According to RPBE//rev-vdW-DF2, the reaction Ru(C2H5)Cp(CO)2* → Ru(C2H4)Cp(CO)2* + H* on Ru(10-15) precovered with 8.9 O per nm² (lateral cell area: 1.69 nm²) (remark: the layer has a lower arrangement that the search missed; the layer rearranges into a higher form than its reference, and a lower one may exist; the search may have missed a lower arrangement of the layer; further bonds break past the saddle) has an energy of the transition state relative to the gas-phase reactant of 1.89 eV.
At the r²SCAN+rVV10//rev-vdW-DF2 level, the reaction Si2H6* → 2 SiH3* on Ni-terminated δ-Ni2Si(100) (axes b < a < c) precovered with 2.9 PF3 per nm² (1.05 nm² cell) (remark: the same calculation in rev-vdW-DF2 missed its lab check on clean surfaces' barriers; the barrier may be too high, as the path starts above the reactants' lowest state; the saddle has no imaginary mode on a rigid slab; the layer rearranges into a higher form than its reference, and a lower one may exist; the barrier may be too low, as DFT didn't follow the whole path; an earlier saddle may be higher) shows an energy of the transition state relative to the gas-phase reactant of -2.21 eV.
According to r²SCAN+rVV10//rev-vdW-DF2, the reaction SiHCl3* → SiCl3* + H* on Si-terminated MnP-type RhSi(011) (axes b < a < c) precovered with 10.1 F per nm² (1.58 nm² cell) (remark: the same calculation in rev-vdW-DF2 missed its lab check on clean surfaces' barriers; the layer has a lower arrangement that the search missed; the surface itself rearranges; counts from the reactant's rearranged layer; the top may be too high, as its layer is in a higher form than the reactant's; may include a further rebuilding of the surface; any barrier to entering the layer is left out) has an energy of the transition state relative to the gas-phase reactant of 0.05 eV.
According to RPBE//rev-vdW-DF2, the reaction HCOOH* → HCOO* + H* on Mo(110) precovered with 2.7 N(CH3)2 per nm² (1.12 nm² cell) (remark: any barrier to entering the layer is left out) has an energy of the transition state relative to the gas-phase reactant of -0.06 eV.